Simulation summary

compound  space group  theory  remark  energy of mixing from CuGaO2 and InGaO2 in the R-3m structure [meV/atom]
Ga3Cu2InO6  C2/m, monoclinic  r²SCAN+D3(BJ)-ATM  doubtful: the cell and its end members may not have kept one structure  97.61